First-principles data

r²SCAN-D4//ωB97X-D3(BJ) predicts that the gas-phase dissociative ionization e⁻ + Y(vinyl)3 → Y(vinyl)2⁺ + C2H3 + 2 e⁻ (remark: not checked against measurements) has a thermochemical threshold E_th(0 K) of 8.56 eV. B2GP-PLYP-D3(BJ)//ωB97X-D3(BJ) gives the gas-phase ion-pair formation e⁻ + TeCl(NEt2) → TeCl⁻ + NEt2⁺ (rearranged) + e⁻ (remark: not checked against measurements) a thermochemical threshold E_th(0 K) of 4.81 eV. CCSD(T)//ωB97X-D3(BJ) gives the gas-phase dissociative ionization e⁻ + La(tBu)Cl2 → La(tBu)Cl + Cl⁺ + 2 e⁻ (remark: not checked against measurements) a thermochemical threshold E_th(0 K) of 18.22 eV. ωB97M-V//ωB97X-D3(BJ) predicts that the gas-phase dissociative ionization e⁻ + Cr(CO)4(CNMe) → Cr(CO)4 + CNMe⁺ + 2 e⁻ (CNMe: methyl isocyanide) has a thermochemical threshold E_th(0 K) of 13.16 eV. r²SCAN-D4//ωB97X-D3(BJ) predicts that the gas-phase dissociative ionization e⁻ + ZrCl3(dmae) → ZrCl3 + dmae⁺ (rearranged) + 2 e⁻ (dmae: 2-dimethylaminoethoxo) (remark: not checked against measurements) has a thermochemical threshold E_th(0 K) of 10.27 eV. r²SCAN-D4//ωB97X-D3(BJ) predicts that the gas-phase dissociative electron attachment e⁻ + MnCp(CO)2(OH2) → Mn(CO)2(OH2)⁻ (as loosely held pieces) + Cp (remark: not checked against measurements; the double hybrid and the other functionals disagree; a ground state's spin is unsure) has a thermochemical threshold E_th(0 K) of 3.20 eV. PBE0-D3(BJ)//ωB97X-D3(BJ) gives the gas-phase dissociative ionization e⁻ + Si(GeH3)(NMe2)3 → Si(GeH3)(NMe2)2⁺ + NMe2 + 2 e⁻ (remark: not checked against measurements) a thermochemical threshold E_th(0 K) of 9.15 eV. CCSD(T)//ωB97X-D3(BJ) gives the gas-phase dissociative ionization e⁻ + GeMe3(O2CH) → GeMe3⁺ + O2CH + 2 e⁻ (remark: not checked against measurements) a thermochemical threshold E_th(0 K) of 11.08 eV. CCSD(T)//ωB97X-D3(BJ) gives the gas-phase dissociative ionization e⁻ + SiMe3(nBu) → SiMe2(nBu)⁺ + CH3 + 2 e⁻ (remark: not checked against measurements) a thermochemical threshold E_th(0 K) of 9.77 eV. ωB97M-V//ωB97X-D3(BJ) gives the gas-phase dissociative ionization e⁻ + ScH(NMe2)2 → Sc(NMe2)2 + H⁺ + 2 e⁻ (remark: not checked against measurements) a thermochemical threshold E_th(0 K) of 16.74 eV. PBE0-D3(BJ)//ωB97X-D3(BJ) gives the gas-phase dissociative ionization e⁻ + Zn(dmp)2 → Zn(dmp) + dmp⁺ (rearranged) + 2 e⁻ (dmp: 3-dimethylaminopropyl) (remark: not checked against measurements) a thermochemical threshold E_th(0 K) of 8.22 eV. B2GP-PLYP-D3(BJ)//ωB97X-D3(BJ) predicts that the gas-phase dissociative electron attachment e⁻ + MnCp(CO)2(NH3) → Mn(CO)2(NH3)⁻ + Cp (remark: not checked against measurements; the double hybrid and the other functionals disagree; a ground state's spin is unsure) has a thermochemical threshold E_th(0 K) of 4.98 eV.